Computed values

formula & case & theory & remark & O 1s BE (vs. E_vac of the adsorbate-free surface, one-point calibration to experiment) [eV] & oxygen 1s core-electron binding energy shift (ΔCEBE) from the same level in the substrate [eV] \\
\hline
amorphous SiO₂ after drying, with 1.4 free OH/nm² and exposed, strained Si centers & O atom (bonded to Ru, and to Si of the surface) of intact adsorbed RuO4, θ = 0.69 nm⁻² & PBEsol ΔSCF on r²SCAN+rVV10 geometries & its lab check passed, but had no case like this; one small patch, and a learned potential made the glass; the surface is metastable, as it has a lower form; less sure, as electrons probably drifted into a level that the hole pulls down & 538.54 & 0.36 \\